{"compound": "FrPbF3", "space_group": "R3m, No. 160", "method": "HSE06 with spin-orbit coupling", "CBM k-linear spin-splitting strength (HSE06+SOC) [eV Å]": 1.59, "overall weight of one spin axis in the CB-edge spin texture with the HSE06 hybrid functional [%]": 50, "direct–fundamental bandgap difference ΔEg in HSE06 with SOC [eV]": 0.02, "HSE06 overall share of valence-band-edge spins along a single axis [%]": 50, "valley splitting at the valence band maximum (HSE06) [meV]": 0.000, "Rashba character of the spin texture around the conduction band minimum in HSE06 [%]": 100}
{"compound": "lead hafnate", "space_group": "R3c, No. 161", "method": "HSE06 with spin-orbit coupling", "CBM k-linear spin-splitting strength (HSE06+SOC) [eV Å]": 0.34, "overall weight of one spin axis in the CB-edge spin texture with the HSE06 hybrid functional [%]": 60, "direct–fundamental bandgap difference ΔEg in HSE06 with SOC [eV]": 0.00, "HSE06 overall share of valence-band-edge spins along a single axis [%]": 50, "valley splitting at the valence band maximum (HSE06) [meV]": 0.000, "Rashba character of the spin texture around the conduction band minimum in HSE06 [%]": 86}
{"compound": "rhombohedral cesium lead fluoride", "method": "HSE06 with spin-orbit coupling", "CBM k-linear spin-splitting strength (HSE06+SOC) [eV Å]": 1.57, "overall weight of one spin axis in the CB-edge spin texture with the HSE06 hybrid functional [%]": 50, "direct–fundamental bandgap difference ΔEg in HSE06 with SOC [eV]": 0.02, "HSE06 overall share of valence-band-edge spins along a single axis [%]": 50, "valley splitting at the valence band maximum (HSE06) [meV]": 0.000, "Rashba character of the spin texture around the conduction band minimum in HSE06 [%]": 100}
{"compound": "Pb2BiAsF4", "space_group": "P3m1, No. 156", "method": "HSE06 with spin-orbit coupling", "CBM k-linear spin-splitting strength (HSE06+SOC) [eV Å]": 2.35, "overall weight of one spin axis in the CB-edge spin texture with the HSE06 hybrid functional [%]": 50, "direct–fundamental bandgap difference ΔEg in HSE06 with SOC [eV]": 0.00, "HSE06 overall share of valence-band-edge spins along a single axis [%]": 50, "valley splitting at the valence band maximum (HSE06) [meV]": 0.000, "Rashba character of the spin texture around the conduction band minimum in HSE06 [%]": 100}
{"compound": "(NH4)3Pb3BiTe4F4", "space_group": "P3m1, No. 156", "method": "HSE06 with spin-orbit coupling", "CBM k-linear spin-splitting strength (HSE06+SOC) [eV Å]": 0.94, "overall weight of one spin axis in the CB-edge spin texture with the HSE06 hybrid functional [%]": 50, "direct–fundamental bandgap difference ΔEg in HSE06 with SOC [eV]": 0.01, "HSE06 overall share of valence-band-edge spins along a single axis [%]": 50, "valley splitting at the valence band maximum (HSE06) [meV]": 0.000, "Rashba character of the spin texture around the conduction band minimum in HSE06 [%]": 100}